Calculated properties

formula & system & method & remark & quadrupole coupling C_Q of ¹⁷O [MHz] \\
\hline
amorphous In-Ga-Zn oxide (In:Ga:Zn = 2:2:1) & O atom (bonded to 3 In and 1 Ga at 1.89 to 2.46 Å), defect-free, quenched sample 4 & HSE06 on r2SCAN geometries & such values missed their lab check; a learned potential made the glass & 3.35 \\